Crystal	System	Method	Lowest optical phonon at the zone centre (negative if imaginary) [cm⁻¹]	Mean electronic relative permittivity	Long-wavelength refractive index (mean over directions)
orthorhombic cesium lead tribromide	under uniaxial strain of +1.2% in the [100] direction	r²SCAN	18.98	3.620	1.903